Simulation summary

| Crystal | System | Method | Remark | Result |
|---|---|---|---|---|
| the gas-phase ligand exchange SiHCl3 + SiH2I2 → SiCl3I + SiH3I | - | ωB97X-D3(BJ) | - | Si–H interatomic distance for the bond that reacts in the first reactant 1.47 angstrom; Mayer's bond order for the reacting silicon-hydrogen bond in the first-listed reactant 0.94; Hirshfeld charge of Si in the first reactant 0.35 e; length of the reacting Si–I bond in the second reactant 2.41 angstrom; Mayer bond order of the second reactant's reacting silicon–iodine bond 1.18; Hirshfeld partial charge on the Si atom of the second reactant 0.24 e |
| gaseous tetrakis(diethylamido)zirconium (Zr(NEt2)4) | N atom (bonded to 2 C and Zr; one of 4 alike), single molecule in vacuum | r²SCAN ΔSCF on r²SCAN+rVV10 geometries | its lab check passed, but lacked some of these elements | N 1s CEBE (vs. vacuum, calibrated to one measured line) 402.49 eV; N 1s CLS relative to N coordinated to 3 H in an isolated NH$_{3}$ molecule -3.03 eV; N 1s XPS shift due to initial-state effects, relative to N with 3 bonded H neighbors in NH$_{3}$ vapor -0.53 eV; electronic relaxation part of the nitrogen 1s XPS shift, referenced to N attached to 3 H in NH$_{3}$ vapour -2.50 eV |